Calculated properties

Calculations on near-interfacial V_O in an amorphous Al2O3/InGaZnO4 bilayer, both layers amorphous (d = 4.2 Å from interface 2 into a-Al2O3, local coordination 3 × Al) with TASK (remark: one site in one model; one charge is only metastable; not converged with the cell's size; a lower structure may be missing; the same calculation in HSE06 missed its lab check) yield a Fermi level above the amorphous InGaZnO4 VBM at which charge states +2 and +1 have equal formation energy of 5.06 eV and a Fermi level above the amorphous InGaZnO4 VBM at which charge states +2 and 0 have equal formation energy of 4.08 eV.
With DFT-r2SCAN, we obtain for O vacancy with added N near the amorphous SiO2/amorphous InGaZnO4 interface (1.3 Å into the a-InGaZnO4 from interface 1) (remark: one site in one model; a metastable level in HSE06; the glass itself may hold the carrier; the passivant doesn't stay bonded at the defect; includes a wider rearrangement of the stack; the same calculation in HSE06 missed its lab check) a Fermi level above the amorphous InGaZnO4 VBM at which charge states +3 and +2 have equal formation energy of 0.86 eV.